First-principles data

Q: What does mBJ give for $\mathrm{V_{Ge}}$[0] (site 1 of 2) in GeSi$_{2}$N$_{4}$ (Pm) (28-atom cell) (remark: doubtful)?
A: The total spin moment per cell is 4 μB.

Task: estimate the DFT-PBEsol result for $\mathrm{V_{Se}}$[0] in a sheet of ZrSSe (36-atom cell) (remark: doubtful).
Answer: total spin moment per cell 0.481 μB and max. atomic spin moment m$_{s}$ 0.033 μB

Q: What does rSCAN give for $\mathrm{V_{Ga}}$[0] (site 1 of 2) in AlGa$_{2}$P$_{3}$ (P3m1) (24-atom cell) (remark: doubtful)?
A: The total spin moment per cell is 1.094 μB.

Q: What does r2SCAN+D4 give for $\mathrm{V_{In}}$[0] in zinc-blende InP (F-43m) (32-atom cell) (remark: doubtful: the moment doesn't fit the electron count, so bands are partly filled on this k-mesh)?
A: The total spin moment per cell is 1.889 μB and the max. atomic spin moment m$_{s}$ is 0.236 μB.